First-principles data

With PET-OMat-S+D3(BJ) (machine-learned potential), we obtain for Pt4S7Se in P3m1 a bulk modulus of 63 GPa.